According to MACE-MPA-0 (machine-learned potential), the (100) surface of Mg3Zn2O5 in C2/m (12.9 Å film) has a surface energy of 2.1 J/m².

According to PBEsol, the (10-10) dhcp potassium surface (16.3 Å thick film) (remark: doubtful: it includes the strain energy of another functional's geometry) has a surface energy of 0.1 J/m². In the lab, K (bcc, Im-3m) shows a mean surface energy of 0.149 J/m².

According to MACE-MPA-0 (machine-learned potential), the (010) HfZrPdPtSi2 surface in Pmc21, orthorhombic (15.1 Å thick film) has a surface energy of 2.0 J/m².

According to r²SCAN, the (10-10) wurtzite cadmium oxide surface in P63mc, hexagonal (15.5 Å thick film) (remark: doubtful: it includes the strain energy of another functional's geometry) has a surface energy of 1.0 J/m². In the lab, CdO (Fm-3m) shows a mean surface energy of 0.5 J/m² (rough surface enthalpy from heat of dissolution of powder, heat of solution calorimetry).

According to PBE, the (001) surface plane of yttrium dodecaboride (YB12) in Fm-3m, cubic (11.2 Å thick film) has a surface energy of 3.6 J/m².

According to PBEsol, the (11-20) Ge5Si2C surface in P3m1, trigonal (5.7 Å thick film) has a surface energy of 0.6 J/m².

According to PBE, the (10-10) wurtzite copper(I) iodide surface (3.7 Å thick film) has a surface energy of 0.1 J/m².

According to PBE, the (111) body-centered cubic niobium surface (3.8 Å thick film) (remark: doubtful: it includes the strain energy of another functional's geometry) has a surface energy of 2.5 J/m². As measured, Nb (Im-3m) has a mean surface energy of 2.1 J/m² (high temperature, printed temperature unit doubtful).

According to WC, the (11-20) bismuth-I surface (11.5 Å thick film) has a surface energy of 0.5 J/m². In the lab, Bi (phase not stated) shows a mean surface energy of 0.5 J/m² (513 K).

At the PBEsol level, the (110) surface of Au in Fm-3m (4.3 Å film) shows a surface energy of 1.3 J/m². In the lab, Au (Fm-3m) shows a mean surface energy of 1.35 J/m² (solid-vapor).

According to LDA, the (001) surface plane of cesium iodide (CsI) in Fm-3m, cubic (3.8 Å thick film) has a surface energy of 0.2 J/m².

According to r²SCAN, the (001) rock-salt cesium chloride surface in Fm-3m, cubic (3.5 Å thick film) has a surface energy of 0.1 J/m².

According to PET-OMat-S (machine-learned potential), the (001) fcc cobalt surface (19.1 Å thick film) has a surface energy of 2.6 J/m². As measured, Co (Fm-3m) has a mean surface energy of 1.95 J/m² (solid-vapour, near melting point).

At the PBE level, the (001) FeSi-type ruthenium monosilicide surface (11.8 Å thick film) shows a surface energy of 2.1 J/m².

According to PBEsol, the (10-10) α-lithium iodate surface (4.7 Å thick film) has a surface energy of 0.3 J/m².

According to PBE, the (010) surface of Lu2InAl2As in Amm2 (8.4 Å film) has a surface energy of 0.6 J/m².

According to PBEsol, the (0001) surface of Co3Si in P63/mmc (5.9 Å film) has a surface energy of 2.2 J/m².

According to revPBE, the (11-20) NiAg surface in P-6m2, hexagonal (9.6 Å thick film) (remark: doubtful: it includes the strain energy of another functional's geometry) has a surface energy of 0.8 J/m².

At the WC level, the (010) Cd3ZnSSe3 surface in Cm, monoclinic (4.2 Å thick film) (remark: doubtful: it includes the strain energy of another functional's geometry) shows a surface energy of 0.3 J/m².

At the PBE level, the (111) L12 Fe3Ge surface (8.4 Å thick film) shows a surface energy of 1.5 J/m².

According to PBE, the (110) tetragonal tungsten disilicide surface (9.1 Å thick film) has a surface energy of 2.2 J/m².

At the optB88-vdW level, the (100) TaNbAsP surface in Imm2, orthorhombic (6.7 Å thick film) (remark: doubtful: it includes the strain energy of another functional's geometry) shows a surface energy of 2.4 J/m².

According to PBEsol+D3, the (110) zinc-blende aluminum arsenide surface (4.1 Å thick film) (remark: doubtful: it includes the strain energy of another functional's geometry) has a surface energy of 0.8 J/m².

According to PBE, the (010) surface of SnSi3CGe3 in Cm (7.6 Å film) has a surface energy of 0.7 J/m².